First-principles data

* CaPbO₃ (Cmcm, #63): HSE06 calculated band-gap energy 2.28 eV
* Sr₂PdSiC₆ (P6̄m2, #187): PBEsol calculated band-gap energy 0.00 eV